According to ωB97M-V/SMD//B3LYP-D4 with no outer waters, the [InF(OH)(H2O)4]⁺ cation in water (octahedral structure, 2S + 1 = 1) has an energy of the highest occupied molecular orbital of -10.801 eV, a lowest unoccupied MO energy (orbital may be spatially diffuse) of 0.037 eV, a continuum solvation free energy ΔG_solv of -472.1 kJ/mol and an electric dipole moment μ (centre-of-mass origin) of 17.66 D.

According to ωB97M-V/SMD//B3LYP-D4 with no outer waters, [Ni(CH2N5)(OH)(H2O)4] (solvent: water) (octahedral, triplet, ligand bound by 1 ring N; ligand, in any protonation state: 5-aminotetrazolate) has an energy of the highest occupied molecular orbital of -8.666 eV, a lowest unoccupied MO energy (orbital may be spatially diffuse) of 0.645 eV, a continuum solvation free energy ΔG_solv of -161.0 kJ/mol and a net dipole moment of 4.81 D.

According to ωB97M-V/SMD//B3LYP-D4 with no outer waters, [Al(C2H5O7P2)(H2O)4] (solvent: water) (octahedral, singlet, ligand bound by 2 phosphoryl O, protonated at alcohol O and phosphoryl O; ligand, in any protonation state: 1-hydroxyethane-1,1-diphosphonate) has an energy of the highest occupied molecular orbital of -9.635 eV, a lowest unoccupied MO energy (orbital may be spatially diffuse) of 0.498 eV, a continuum solvation free energy ΔG_solv of -334.8 kJ/mol and a net dipole moment of 26.26 D.

According to ωB97M-V/SMD//B3LYP-D4 with no outer waters, aqueous [Fe(C2H9N2)(OH)(H2O)4]³⁺ (octahedral, sextet, ligand bound by 1 amine N, protonated at amine N; ligand, in any protonation state: ethylenediamine) has an energy of the highest occupied molecular orbital of -10.994 eV, a lowest unoccupied MO energy (orbital may be spatially diffuse) of -1.636 eV, a continuum solvation free energy ΔG_solv of -1748.9 kJ/mol and an electric dipole moment μ (centre-of-mass origin) of 4.62 D.